Computed values

Ca and Hf co-doped wurtzite AlN (25% and 25% of cation sites, respectively), zero stress, one Al24Ca12Hf12N48 special quasirandom structure (SQS) / DFT-LDA (remark: the same calculation in r2SCAN+rVV10 missed its lab check) / electromechanical coupling coefficient k_t² 33.1 %
2×1-reconstructed clean Si(001), reaction SiH3CH3(g) → SiH2CH3* + H* (dissociative adsorption; SiH2CH3 goes to the Sb atom and H to the Si atom) at the two atoms of one dimer (bare Si and bare Sb), in-plane supercell area 2.36 nm² / r²SCAN+rVV10 / ZPE shift of the forward reaction barrier, from the adsorbed state -0.02 eV / zero-point energy correction to the transition-state energy relative to the separated reactants 0.00 eV / ZPE contribution to the adsorption energy of the precursor state before reaction 0.02 eV / zero-point energy correction to the reaction energy from the separated reactants to the product 0.03 eV